First-principles data

At the r2SCAN level, a neutral Y vacancy in YScIr2 in Fm-3m shows a change in net spin moment caused by a single vacancy of 0.00 μB. According to r2SCAN, a neutral oxygen vacancy in LuBeAlO4 (lutetium beryllium aluminum oxide) in Pnma, orthorhombic has a change in net spin moment caused by a single vacancy of 0.00 μB. According to r2SCAN, a neutral cadmium vacancy in CdAl2SiP4 in Pmn21, orthorhombic has a change in net spin moment caused by a single vacancy of 2 μB. At the r2SCAN level, a neutral germanium vacancy in Nb2GeC MAX phase in P63/mmc, hexagonal shows a change in net spin moment caused by a single vacancy of 0.00 μB. According to r2SCAN, a neutral N vacancy in Sc3ZrN4 in Pm-3m has a change in net spin moment caused by a single vacancy of 0.00 μB. At the r2SCAN level, a neutral O vacancy in Bi4Co6O19 in I23 shows a change in net spin moment caused by a single vacancy of -1.98 μB. At the r2SCAN level, a neutral oxygen vacancy in SrCa3Zr4O12 (strontium calcium zirconium oxide) in R3, rhombohedral shows a change in net spin moment caused by a single vacancy of 0.00 μB. At the r²SCAN+rVV10 level, a neutral tin vacancy in SnIrTe (tin iridium telluride) in P21/c, monoclinic shows a change in net spin moment caused by a single vacancy of 0.04 μB.